Crystal & Symmetry & Case & Functional & Remark & Result \\
\hline
PtMg2Sr & R3m, #160 & - & PBEsol & - & θD from elastic constants 195.7 K \\
Bi3Y3La3Te2Se & Cm, #8 & - & PBEsol & - & B0 62 GPa \\
RuNaF6 & R-3, #148 & +1% biaxial strain in the (0001) plane & MS1 & - & magnetic moment 0.4 μB per atom \\
BiLi4RbCsSb & Pmm2, #25 & at 8 GPa & evGW@r²SCAN & - & calculated bandgap 2.2 eV \\
GaPtLaAg2 & I4mm, #107 & - & r²SCAN & - & bulk resistivity × MFP, c direction 22.01 10⁻¹⁶ Ω m² \\
AuP2 & P21/c & - & AM05 & doubtful: the gap is so narrow that the bands may be crossed or inverted & calculated minimum vertical band gap 0.203 eV \\
AgZn3Pt4La2 & C222, #21 & - & r²SCAN+D3(BJ) & - & enthalpy of formation -0.8 eV/atom \\
BaMo2O4 & Imma & - & rSCAN & doubtful: it includes the strain energy of another functional's geometry & enthalpy of formation -2.1 eV/atom \\
AlIrRuHf & F-43m, #216 & - & r²SCAN & - & calculated minimum vertical band gap 0.230 eV \\
TiNbSi & I4/mmm, #139 & on the lattice of HfTiSi & WC & - & mean density of states in a window of roughly ±0.2 eV centred on EF 0.765 states/eV per atom \\
PdPtAg2 & F222 & - & r²SCAN & - & density ρ 13.37 g/cm3; average nearest-neighbor distance ⟨dNN⟩ 2.823 angstrom; mean separation ⟨d⟩ between palladium and its 12 closest neighbors 2.832 angstrom; mean separation ⟨d⟩ between platinum and its 12 closest neighbors 2.832 angstrom \\
IrTi5 & P4/mmm, #123 & - & WC & - & calculated bandgap 0.0 eV \\
Nb2WRuC4 & P3m1 & - & PBEsol & - & average volume per atom 11 Å^3/atom \\
GaInLa2 & Fm-3m, #225 & - & SevenNet-0 (machine-learned potential) & - & Hill-averaged shear modulus GH 6.19 GPa; E_VRH 17.81 GPa; elastic tensor component C11 52.95 GPa; elastic tensor component C12 46.99 GPa; elastic tensor component C44 10.04 GPa; Poisson's ratio νH in the Hill approximation 0.439 \\
ZrNbN & P4/nmm, #129 & - & HSE06 & - & B0 206 GPa \\
SrOs2O6 & P-31m & - & PBEsol & - & enthalpy of formation -1.5 eV/atom \\
Mg4BrClI6 & Cm, #8 & - & r²SCAN+D3(BJ)-ATM & - & orientationally averaged electronic relative permittivity εr,∞ 3.653; isotropically averaged refractive index n(λ → ∞) 1.911 \\
Al2Cs2Se3S & Pm, #6 & - & rev-vdW-DF2 & - & enthalpy of formation -1.3 eV/atom \\
PbPtF6 & R-3, #148 & - & RPA@r²SCAN & - & enthalpy of formation -1.8 eV/atom \\
PtDySb & F-43m, #216 & - & PET-OMat-S (machine-learned potential) & - & average volume per atom 24 Å^3/atom \\
Ge5S4Te & R-3m, #166 & - & PBEsol & - & lowest q = 0 optical phonon frequency ν_opt (minus sign if imaginary) -103.9 cm⁻¹ \\
BiCuCaTe3 & P21/m, #11 & - & PBEsol & - & B0 37 GPa \\
Zn2CdSeTe2 & P3m1, #156 & - & PBEsol & - & B0 50 GPa \\
Sn2SSeTe2 & P3m1, #156 & +2% biaxial strain in the (0001) plane & rVV10 & doubtful: it relaxed to a cell whose proportions differ from the given one's by over 8% & average volume per atom 29 Å^3/atom \\
CaSr3F8 & I4/mmm, #139 & - & LDA & - & enthalpy of formation -4.4 eV/atom \\
NiHf4 & I4/m, #87 & at 6 GPa & HSE06 & - & mean density of states in a window of roughly ±0.2 eV centred on EF 0.993 states/eV per atom \\
NaSrN & I4mm, #107 & - & r²SCANh & - & calculated minimum vertical band gap 1.701 eV \\
Ta2NbAsSb2 & Amm2 & - & HSE06 & - & average volume per atom 20 Å^3/atom \\
AuCs2I & R3m, #160 & - & SCAN+rVV10 & - & calculated bandgap 3.3 eV \\
SrLi6F8 & R-3 & - & PBEsol & - & static relative permittivity 7 \\
Al3GaS4Te2 & Cm & - & r²SCAN & - & density ρ 3.432 g/cm3; lattice constant a 12.42 angstrom; lattice constant b 7.117 angstrom; cell length c 7.120 angstrom; lattice parameter β (conventional cell) 124.8 degrees; mean separation ⟨d⟩ between gallium and its 4 closest neighbors 2.394 angstrom \\
Al2GaScN4 & Cmmm, #65 & -1.5% uniaxial strain along [100] & PBEsol & - & strain energy 2.647 meV/atom; tension-positive uniaxial stress -6.125 GPa \\